Al2Co (P4/mmm), Si_{Al} defect, 1 out of 16 by SevenNet-0 (machine-learned potential) -> substitution energy -0.03 eV
MgCu2-type Ni2Yb, neutral Vac_{Yb} defect, 24-atom simulation cell by HSE06 hybrid DFT (remark: doubtful) -> density of states within about 0.4 eV of the Fermi level 0.495 states/eV per atom
Al2WTi3C2 (P3m1) by r2SCAN meta-GGA -> density of states within about 0.4 eV of the Fermi level 0.372 states/eV per atom
CuTiHf (P4/nmm), (110) slab, slab thickness = 6.5 Å by HSE06 hybrid DFT -> calculated band gap 0.00 eV
Mg5SrSe6 (C2/m) by GLLB-SC -> hole mass (harmonic mean over directions) 0.463 m_e
PdCo (P-6m2) by r2SCAN meta-GGA -> density of states within about 0.4 eV of the Fermi level 0.860 states/eV per atom, spin polarisation near the Fermi level -68.47 %, largest spin moment on one atom 2.251 μB; vs measured: PdCo (phase not stated): ordered moment 1.97 μB (for Co, neutron diffraction)
PdIrHf2 (C2/m), (001) slab, slab thickness = 19.9 Å by BEEF-vdW -> density of states within about 0.2 eV of the Fermi level 0.678 states/eV per atom
Ag3PSe4 (Pmn21), Fe_{P} defect, 1 out of 4 by HSE06 hybrid DFT -> calculated widest gap near the Fermi level 1.152 eV, calculated gap between filled and empty levels 0.000 eV, net spin moment of the cell 3 μB, largest spin moment on one atom 3.473 μB
Pt2SnO6 (C2/m), atomically thin sheet, 1-layer by r²SCAN+D3(BJ) -> cleavage energy 0.45 J/m²
Ga2Ag7Au2 (C2/m) by vdW-DF-C09 (remark: doubtful: it includes the strain energy of another functional's geometry) -> formation energy -0.02 eV per atom
L12 Ni3Cr by MEAM (force field) -> longitudinal speed of sound in a polycrystal 5.869 km/s, transverse speed of sound in a polycrystal 3.034 km/s, elastic Debye temperature 453.1 K
PdCs2Te2 (Immm) by DFT (PBEsol) -> formation energy -0.83 eV per atom